According to rVV10, Au₂Cl₃F in C2, no. 5 has a volume of 23.1 Å³/atom.
At the DFT-r2SCAN level, a neutral missing Li atom (site 2 of 2) in Li₂MgIrO₄ in P2/m, no. 10 (supercell of 32 atoms) shows a density of states within about 0.4 eV of the Fermi energy of 0.271 states/eV per atom, a spin polarization ratio near the Fermi energy of -77.04 % and a maximum spin magnetic moment on a single atom of 0.753 Bohr magnetons.
At the DFT-HSE06 level, a Zr atom occupying a Hf lattice site in K₂HfPoO₆ in Fm-3m, no. 225 (1 of 4 replaced) (remark: doubtful) shows a computed maximum gap around the Fermi energy of 2.307 eV.
At the DFT-r2SCAN level, a Ti atom occupying a Zn lattice site in kesterite copper zinc germanium sulfide (1 of 4 replaced) shows a total magnetic moment per cell of 2 Bohr magnetons and a maximum spin magnetic moment on a single atom of 1.292 Bohr magnetons.
At the r2SCAN+SOC level, a Cd atom occupying an In lattice site in B2 RhIn (1 of 16 replaced) shows an energy of substitution of 0.21 eV.
At the DFT-PBEsol level, a (010) slab of double perovskite La₂NiRuO₆ (5.6-Å-thick slab) (remark: doubtful) shows a specific surface energy of 1.18 J/m².
At the vdW-DF2 level, a (010) slab of CuBiO₂ in C2/m, no. 12 (9.0-Å-thick slab) (remark: doubtful: it includes the strain energy of another functional's geometry) shows a specific surface energy of 0.42 J/m².
At the optB88-vdW level, a 2D form of BiSbSTe₂ in Cm, no. 8 (N = 2 layers) shows a computed Eg^dir of 0.488 eV.
According to HSE06+D3(BJ), an As atom occupying a Se lattice site (next to 3 Ta) in TaMoS₃Se in P3m1, no. 156 (1 of 6 replaced) has a density of states within about 0.4 eV of the Fermi energy of 0.293 states/eV per atom.
According to PBEsol+DMFT, A15 Mo3Pt in Pm-3n has a max. long-lived d moment (PM state) of 0.131 Bohr magnetons and a maximum equal-time d-shell moment of 1.779 Bohr magnetons.
According to DFT-r2SCAN, a Pb atom occupying a Si lattice site (site 1 of 3) in Y₂Ir₃Si₅ in C2/c, no. 15 (1 of 20 replaced) has a density of states within about 0.4 eV of the Fermi energy of 0.315 states/eV per atom.
According to DFT-PBEsol, a neutral Ga vacancy in BaGa2B2O7 in Cmcm (24-atom cell, from the pure elements) has a defect formation enthalpy ΔHf of 10.09 eV.
At the MACE-MPA-0 (machine-learned potential) level, Mn substituting for Ta (next to 6 Ir, 5 Si and 4 Ta) in ZrTa3Ir4Si4 in Pm (1 in 6) shows an energy of substitution of 0.89 eV.
At the DFT-r2SCAN level, Ba₂SrZr₂PbO₉ in P-3m1, no. 164 (remark: doubtful: the cell and its end members may not have kept one structure) shows an excess enthalpy over a mechanical mixture of P-3m1 Ba₃Zr₂PbO₉ and P-3m1 Sr₃Zr₂PbO₉ of 0.011 meV per atom.
According to DFT-PBEsol, a (100) slab of MgVGe in P4/nmm, no. 129 (5.7-Å-thick slab) has a net magnetic moment μ of 0.18 μ_B/atom.
At the optB88-vdW level, RhPoBr in C2/m, no. 12 shows a formation energy of -0.44 eV per atom.
At the DFT (LDA) level, a 2D form of ordered ZrSe₁.₅Te₀.₅ in Cm, no. 8 (1 monolayer) (remark: doubtful: it includes the strain energy of another functional's geometry) shows a formation energy of -1.20 eV per atom.
At the DFT-HSE06 level, TaGe2 in P3212 shows a density of states within about 0.4 eV of the Fermi energy of 0.267 states/eV per atom.
At the SevenNet-l3i5+D3(BJ) (machine-learned potential) level, a 2D form of silicon monotelluride in Cmc2₁, no. 36 (N = 3 layers) (remark: doubtful) shows an energy of cleavage of 0.35 J/m².
At the DFT-PBEsol level, Au2AgAl in P4/mmm shows a lowest zone-center optical phonon frequency (negative if imaginary) of 63.21 cm^-1.
At the DFT-r2SCAN level, a (100) slab of LuCuAs₂ in P4/nmm, no. 129 (9.5-Å-thick slab) shows an avg. NN distance rNN of 2.583 Å, an extent of the slab's atomic coordinates along the surface normal of 8.060 Å and a shortest interatomic distance of 2.314 Å.
At the DFT-PBEsol level, ordered Rb₀.₅K₀.₅Cl in Fm-3m, no. 225 shows a computed maximum gap around the Fermi energy of 4.914 eV and a computed HOMO-LUMO gap of 4.914 eV.
At the DFT-HSE06 level, Hf₃Pd₅ in P4/mmm, no. 123 shows a computed electronic band gap of 0.00 eV.
At the vdW-DF-cx level, a neutral Y vacancy in Y2CSe in P63/mmc (32-atom cell, from the pure elements) (remark: doubtful: it includes the strain energy of another functional's geometry) shows a defect formation enthalpy ΔHf of 6.95 eV.
According to DFT-PBEsol, a (001)-oriented film of Sc₂NiAl₄Si₂ (~9 Å thick, indexed on the ordered crystal's axes, outermost Sc replaced by Lu) has a work function of 3.03 eV.
At the DFT-PBEsol level, RbTl₂F₇ in Cmmm, no. 65 shows a formation energy of -2.06 eV per atom.
At the OFR2 level, HfRuPdGa in I-4m2 (remark: doubtful: it includes the strain energy of another functional's geometry) shows a formation energy of -0.67 eV per atom.
At the DFT-r2SCAN level, ZrRhSb in F-43m shows a B0 of 149 GPa.
According to DFT-r2SCAN, Mg3CdS3Se in Pmmm has a transverse sound velocity vt of the polycrystalline aggregate of 3.512 km/s and a Debye temperature from elastic constants of 434.5 K.
According to DFT-r2SCAN, B substituting for O in LaCr4Cu3O12 in Im-3 (1 in 24) (remark: doubtful) has an energy of substitution of 4.86 eV.
According to DFT-r2SCAN, CrTi₂NbN₄ in P2/m, no. 10 has a cell length a of 5.202 Å, a length of lattice vector b of 3.013 Å and a cell length c of 5.251 Å.
At the DFT (LDA) level, Y2Ni3TlGe4 in P-4m2 shows a density of states within about 0.4 eV of the Fermi energy of 0.390 states/eV per atom.